Sr2GaSnSe5 in Cmc21, Sn-119 Moessbauer spectrometry
functional: r2SCAN+rVV10
Sn isomer shift relative to CaSnO3 or SnO2: 2.75 mm/s
quadrupole splitting (QS) at the Sn site: 0.34 mm/s
EFG V_zz (Sn): -3.96 ×10²¹ V/m²
η of the EFG at Sn: 0.40

Ti3Pd4Sn2 in P-3m1, Sn-119 Moessbauer spectrometry
functional: r²SCAN
Sn isomer shift relative to CaSnO3 or SnO2: 1.34 mm/s
quadrupole splitting (QS) at the Sn site: 0.44 mm/s
EFG V_zz (Sn): -5.33 ×10²¹ V/m²
η of the EFG at Sn: 0.00

Sr6CdSn(BO3)6 in R-3, Sn-119 Moessbauer spectrometry
functional: r²SCAN
Sn isomer shift relative to CaSnO3 or SnO2: 0.03 mm/s
quadrupole splitting (QS) at the Sn site: -0.20 mm/s
EFG V_zz (Sn): 2.39 ×10²¹ V/m²
η of the EFG at Sn: 0.00

V3SnN in Cmcm, 119Sn Mössbauer spectrum
functional: r²SCAN
Sn isomer shift relative to CaSnO3 or SnO2: 1.68 mm/s
quadrupole splitting (QS) at the Sn site: -1.59 mm/s
EFG V_zz (Sn): 19.0 ×10²¹ V/m²
η of the EFG at Sn: 0.22

Mg4Pd15Sn in P4/mmm, 119Sn Mössbauer spectrum
functional: r²SCAN
Sn isomer shift relative to CaSnO3 or SnO2: 1.68 mm/s
quadrupole splitting (QS) at the Sn site: 0.06 mm/s
EFG V_zz (Sn): -0.73 ×10²¹ V/m²
η of the EFG at Sn: 0.00

Y3RhGa3Sn2 in P-62m, Sn-119 Moessbauer spectrometry
functional: r²SCAN
Sn isomer shift relative to CaSnO3 or SnO2: 1.83 mm/s
quadrupole splitting (QS) at the Sn site: 1.45 mm/s
EFG V_zz (Sn): -17.5 ×10²¹ V/m²
η of the EFG at Sn: 0.00

Sc2AlSnC in P4/mmm, Sn-119 Moessbauer spectrometry
functional: r²SCAN
Sn isomer shift relative to CaSnO3 or SnO2: 1.77 mm/s
quadrupole splitting (QS) at the Sn site: 1.12 mm/s
EFG V_zz (Sn): -13.5 ×10²¹ V/m²
η of the EFG at Sn: 0.00

BaCaSn2O6 in Pmn21, Sn-119 Moessbauer spectrometry
functional: r²SCAN
Sn isomer shift relative to CaSnO3 or SnO2: 0.09 mm/s
quadrupole splitting (QS) at the Sn site: -0.13 mm/s
EFG V_zz (Sn): 1.49 ×10²¹ V/m²
η of the EFG at Sn: 0.45

NiCoSnF6 in P312, 119Sn Mössbauer spectrum
functional: r²SCAN
Sn isomer shift relative to CaSnO3 or SnO2: 4.58 mm/s
quadrupole splitting (QS) at the Sn site: 0.19 mm/s
EFG V_zz (Sn): -2.33 ×10²¹ V/m²
η of the EFG at Sn: 0.00

MgSnSiO5 in C2/c, 119Sn Mössbauer spectrum
functional: r²SCAN
Sn isomer shift relative to CaSnO3 or SnO2: -0.02 mm/s
quadrupole splitting (QS) at the Sn site: 0.98 mm/s
EFG V_zz (Sn): -11.5 ×10²¹ V/m²
η of the EFG at Sn: 0.44

Au4SnSb2 in C2/c, Sn-119 Moessbauer spectrometry
functional: r²SCAN
Sn isomer shift relative to CaSnO3 or SnO2: 2.51 mm/s
quadrupole splitting (QS) at the Sn site: -1.15 mm/s
EFG V_zz (Sn): 13.2 ×10²¹ V/m²
η of the EFG at Sn: 0.52

Zn2Sn2As3N in C2, Sn-119 Moessbauer spectrometry
functional: r²SCAN
Sn isomer shift relative to CaSnO3 or SnO2: 1.70 mm/s
quadrupole splitting (QS) at the Sn site: 0.42 mm/s
EFG V_zz (Sn): -4.85 ×10²¹ V/m²
η of the EFG at Sn: 0.58

CoSn2O5 in Cmcm, Sn-119 Moessbauer spectrometry
functional: r²SCAN
Sn isomer shift relative to CaSnO3 or SnO2: 0.19 mm/s
quadrupole splitting (QS) at the Sn site: 0.41 mm/s
EFG V_zz (Sn): -4.85 ×10²¹ V/m²
η of the EFG at Sn: 0.28

Y8GaSn2 in C2/m, Sn-119 Moessbauer spectrometry
functional: r²SCAN
Sn isomer shift relative to CaSnO3 or SnO2: 1.71 mm/s
quadrupole splitting (QS) at the Sn site: -0.66 mm/s
EFG V_zz (Sn): 7.80 ×10²¹ V/m²
η of the EFG at Sn: 0.40

Ni2PtSn6 in P-31m, 119Sn Mössbauer spectrum
functional: r²SCAN
Sn isomer shift relative to CaSnO3 or SnO2: 2.27 mm/s
quadrupole splitting (QS) at the Sn site: 1.15 mm/s
EFG V_zz (Sn): -12.8 ×10²¹ V/m²
η of the EFG at Sn: 0.74

CaSnRuO6 in P-31c, 119Sn Mössbauer spectrum
functional: r²SCAN
Sn isomer shift relative to CaSnO3 or SnO2: 0.28 mm/s
quadrupole splitting (QS) at the Sn site: -0.43 mm/s
EFG V_zz (Sn): 5.15 ×10²¹ V/m²
η of the EFG at Sn: 0.00

SnS (stannous sulfide) in Cmcm, Sn-119 Moessbauer spectrometry
functional: r2SCAN+rVV10
Sn isomer shift relative to CaSnO3 or SnO2: 3.22 mm/s
quadrupole splitting (QS) at the Sn site: 1.69 mm/s
EFG V_zz (Sn): -18.6 ×10²¹ V/m²
η of the EFG at Sn: 0.77

Ba2ZrSnO6 in Fm-3m, Sn-119 Moessbauer spectrometry
functional: r²SCAN
Sn isomer shift relative to CaSnO3 or SnO2: 0.06 mm/s
quadrupole splitting (QS) at the Sn site: 0.00 mm/s

PdSnBi in F-43m, 119Sn Mössbauer spectrum
functional: r2SCAN+rVV10
Sn isomer shift relative to CaSnO3 or SnO2: 2.45 mm/s
quadrupole splitting (QS) at the Sn site: 0.00 mm/s

La5Pd2Sn in I4/mcm, Sn-119 Moessbauer spectrometry
functional: r²SCAN
Sn isomer shift relative to CaSnO3 or SnO2: 1.81 mm/s
quadrupole splitting (QS) at the Sn site: 0.29 mm/s
EFG V_zz (Sn): -3.53 ×10²¹ V/m²
η of the EFG at Sn: 0.00

ScRh4Sn2 in R-3m, Sn-119 Moessbauer spectrometry
functional: r²SCAN
Sn isomer shift relative to CaSnO3 or SnO2: 1.47 mm/s
quadrupole splitting (QS) at the Sn site: -0.14 mm/s
EFG V_zz (Sn): 1.71 ×10²¹ V/m²
η of the EFG at Sn: 0.00

CeCu5Sn in Pnma, Sn-119 Moessbauer spectrometry
functional: r²SCAN
Sn isomer shift relative to CaSnO3 or SnO2: 1.57 mm/s
quadrupole splitting (QS) at the Sn site: 0.66 mm/s
EFG V_zz (Sn): -7.98 ×10²¹ V/m²
η of the EFG at Sn: 0.08

Mg2Al3Sn in R-3m, Sn-119 Moessbauer spectrometry
functional: r²SCAN
Sn isomer shift relative to CaSnO3 or SnO2: 2.09 mm/s
quadrupole splitting (QS) at the Sn site: -0.02 mm/s

SrYAgSn in F-43m, Sn-119 Moessbauer spectrometry
functional: r²SCAN
Sn isomer shift relative to CaSnO3 or SnO2: 1.94 mm/s
quadrupole splitting (QS) at the Sn site: 0.00 mm/s

Ba3In2SnBi6 in P-3m1, 119Sn Mössbauer spectrum
functional: r2SCAN+rVV10
Sn isomer shift relative to CaSnO3 or SnO2: 2.88 mm/s
quadrupole splitting (QS) at the Sn site: 0.40 mm/s
EFG V_zz (Sn): -4.85 ×10²¹ V/m²
η of the EFG at Sn: 0.00

Zr3TiSn in P21/c, Sn-119 Moessbauer spectrometry
functional: r²SCAN
Sn isomer shift relative to CaSnO3 or SnO2: 1.58 mm/s
quadrupole splitting (QS) at the Sn site: 0.19 mm/s
η of the EFG at Sn: 0.24

Au2In3Sn in R3m, Sn-119 Moessbauer spectrometry
functional: r²SCAN
Sn isomer shift relative to CaSnO3 or SnO2: 2.39 mm/s
quadrupole splitting (QS) at the Sn site: -0.06 mm/s
EFG V_zz (Sn): 0.70 ×10²¹ V/m²
η of the EFG at Sn: 0.00

Ba2Pt4SnBi3 in P-4m2, Sn-119 Moessbauer spectrometry
functional: r2SCAN+rVV10
Sn isomer shift relative to CaSnO3 or SnO2: 1.93 mm/s
quadrupole splitting (QS) at the Sn site: 0.86 mm/s
EFG V_zz (Sn): -10.4 ×10²¹ V/m²
η of the EFG at Sn: 0.00

La2Pt3Sn in P63/mmc, 119Sn Mössbauer spectrum
functional: r²SCAN
Sn isomer shift relative to CaSnO3 or SnO2: 1.74 mm/s
quadrupole splitting (QS) at the Sn site: -0.84 mm/s
EFG V_zz (Sn): 10.1 ×10²¹ V/m²
η of the EFG at Sn: 0.00

La3SnN in P63/mmc, Sn-119 Moessbauer spectrometry
functional: r2SCAN+rVV10
Sn isomer shift relative to CaSnO3 or SnO2: 1.77 mm/s
quadrupole splitting (QS) at the Sn site: -0.02 mm/s
EFG V_zz (Sn): 0.22 ×10²¹ V/m²
η of the EFG at Sn: 0.00

Ca4Au3Sn in Pmm2, Sn-119 Moessbauer spectrometry
functional: r²SCAN
Sn isomer shift relative to CaSnO3 or SnO2: 2.03 mm/s
quadrupole splitting (QS) at the Sn site: -1.11 mm/s
EFG V_zz (Sn): 13.1 ×10²¹ V/m²
η of the EFG at Sn: 0.39

cubic caesium tin bromide, Sn-119 Moessbauer spectrometry
functional: r2SCAN+rVV10
Sn isomer shift relative to CaSnO3 or SnO2: 4.00 mm/s
quadrupole splitting (QS) at the Sn site: 0.00 mm/s